First-principles data

NiIr2Zn in C2/m by r2SCAN => Ir quadrupolar coupling constant CQ (absolute value) 118 MHz, highest nuclear quadrupole resonance frequency of iridium 59.3 MHz
PtZr4C2 in Cmcm, No. 63 by r2SCAN => EFG tensor eigenvalue Vzz for Pt -35.8 ×10²¹ V/m², EFG asymmetry parameter η at the Pt site 0.80, EFG asymmetry parameter η at the C site 0.24
MgBaAsF in P4/nmm, No. 129 by r2SCAN with spin–orbit coupling => intrinsic Saa(900 K) -340 μV K⁻¹, intrinsic c-axis thermopower at 900 K -1124 μV K⁻¹
BiSn2Ca5 in I4/mcm, No. 140 by r2SCAN => EFG tensor eigenvalue Vzz for Sn 23.1 ×10²¹ V/m², EFG asymmetry parameter η at the Sn site 0.22, EFG tensor eigenvalue Vzz for Bi 0.107 ×10²¹ V/m², EFG asymmetry parameter η at the Bi site 0.64, Bi quadrupolar coupling constant CQ (absolute value) 1.09 MHz, highest nuclear quadrupole resonance frequency of bismuth 0.176 MHz
Ca2Sb2O7 in Imma, No. 74, native Ca interstitial, in the growth that favours it most by r2SCAN with HSE06 band edges (remark: further charges may be stable) => defect formation energy at mid-gap 1.76 eV
Ga4Ir2Rh in I4/mmm, No. 139, Mössbauer signal from 193Ir nuclei by r2SCAN => quadrupole splitting ΔEQ of Ir 0.64 mm/s, EFG tensor eigenvalue Vzz for Ir 4.17 ×10²¹ V/m², EFG asymmetry parameter η at the Ir site 0.02
PaNa4O5 in I4/m, No. 87 by HSE06 => calculated band gap 0.45 eV
Ti4MnS8 in P-3m1, No. 164 by r2SCAN with spin–orbit coupling => manganese orbital moment m_orb for S ∥ c 0.012 μ_B, Mn orbital magnetic moment (spin quantization axis along a) 0.013 μ_B